Calculated properties

## YInAl2N4 (I-4, tetragonal)
HSE06 results
lowest zone-center optical phonon frequency (negative if imaginary): 172.1 cm⁻¹

## Sc5Ru (C2/m, monoclinic)
r2SCAN results
lowest zone-center optical phonon frequency (negative if imaginary): 109.8 cm⁻¹

## Cd2Hg3Te5 (R3m, rhombohedral), -2% biaxial strain in the (0001) plane
SevenNet-l3i5 (machine-learned potential) results
lowest zone-center optical phonon frequency (negative if imaginary): 16.47 cm⁻¹

## NbNi3 (Pmmn), -1.6% biaxial strain in the (010) plane
PBEsol results
lowest zone-center optical phonon frequency (negative if imaginary): 154.0 cm⁻¹